Silicon-site niobium in quartz (SiO₂) (P3₂21) (charge 0, spin 1/2, about C2 symmetry, nucleus: O with 2 Si at 1.61 to 1.62 Å, 3.55 Å from the atom with the most spin, mean of 2 alike) was studied in DFT-HSE06, where its principal component of A(¹⁷O) with the smallest absolute value equals -0.01 MHz, its ¹⁷O principal hyperfine coupling constant (middle by magnitude) equals -0.19 MHz, its principal component of A(¹⁷O) with the largest absolute value equals -1.03 MHz and its core-polarisation term of the isotropic ¹⁷O HFCC equals 0.11 MHz.
Within DFT-HSE06, Sc on Hf's site in monoclinic HfO2 (P21/c) (charge 0, spin 1/2, about C1 symmetry, nucleus: O with 2 Hf at 2.02 to 2.03 Å and 1 Sc at 2.14 Å, 2.75 Å from the atom with the most spin) (remark: a lower, rearranged state exists) is found to have a principal component of A(¹⁷O) with the smallest absolute value of 1.34 MHz, a ¹⁷O principal hyperfine coupling constant (middle by magnitude) of 1.63 MHz, a principal component of A(¹⁷O) with the largest absolute value of -13.9 MHz and a core-polarisation term of the isotropic ¹⁷O HFCC of 4.19 MHz.